At the MS2 level, NbFeSb (space group F-43m) shows a cell volume per atom of 17.1 Å³ per atom.